Calculated properties

[r2SCAN+rVV10] a bilayer of α-In2Se3-type Al2Te3 (fourfold side down) on α-In2Se3-type Al2Te3 (fourfold side up) with its upper layer shifted 1/6 of the cell's long diagonal from AcBbA AcCbA stacking, sites lettered from the bottom, anions in capitals, AcBbA BaAcB is at 1/3 (remark: not checked against measurements): energy relative to AcBbA BaAcB stacking = 44.80 meV per unit cell, interlayer separation measured between the facing planes of atoms = 3.931 Å